First-principles data

r2SCAN+U shifted to the HSE06 gap gives rhombohedral Mn2ZrSnO6 (R3) a long-wavelength refractive index of 2.01, an optical permittivity ε_opt of 4.06, a RI at 589 nm of 2.06, a double refraction at long wavelengths of 0.041, a Δn at 589 nm of 0.045 and an Abbe number of 32.